| Formula | Space group | Case | Theory | Remark | Average electron effective mass [m_0] |
|---|---|---|---|---|---|
| Rb12IClBr10 | C2/m | at 4.5 GPa | DFT (PBEsol) | - | 0.28 |
| In3GaAl2P6 | P3m1 | - | DFT (PBEsol) | - | 0.13 |
| vacancy-ordered double perovskite cesium hexachlorotellurate | - | -1% uniaxial strain along [110] | DFT (LDA) | doubtful | 0.48 |
| SnPtS4 | P-3m1 | -1% biaxial strain in the (0001) plane | r2SCAN+rVV10 | - | 0.45 |
| MoCrS4 | P-6m2 | - | DFT (PBE) | doubtful: the gap is so narrow that the bands may be inverted | 1.24 |
| CdSc2S4 | P1 | - | DFT (LDA) | doubtful | 1.98 |
| SrNbAsO6 | P312 | - | SCAN | - | 0.71 |
| SnSi2O6 | C2 | -2.25% biaxial strain in the (001) plane | DFT (PBEsol) | - | 0.55 |
| SnSi7C8 | Cm | +1.5% shear strain between [001] and [010] | DFT (LDA) | - | 0.35 |
| Pb4S2SeTe | Pm | - | optB86b-vdW | - | 0.44 |
| Sr3ZrSn2O9 | P-3m1 | - | DFT (PBE) | - | 0.33 |
| lanarkite (Pb2SO5) | - | -2% uniaxial strain along [010] | DFT (PBE) | - | 0.58 |
| InGaAl4N6 | Cm | -3% biaxial strain in the (010) plane, other dimensions held | DFT (PBE) | - | 0.28 |
| monoclinic HfO2 | P21/c | -1.5% biaxial strain in the (001) plane | DFT (r2SCAN) | - | 1.36 |
| ScInAlN3 | Imm2 | +2.4% uniaxial strain along [001], other dimensions held | DFT (PBEsol) | - | 0.52 |
| bismuth oxide bromide | Pnma | +2.25% biaxial strain in the (001) plane | DFT (r2SCAN) | - | 0.62 |